DFT results

With HSE12, we obtain for BaV3O8 (No. 11) a computed gap between filled and empty levels of 3.755 eV and a largest spin moment on one atom of 0.770 μB. With WC, we obtain for a lithium-on-gallium substitution (Li_Ga) in Ti6Ga2As (No. 189) (16.7% Li) a density of states within about 0.4 eV of the Fermi level of 1.024 states/eV per atom.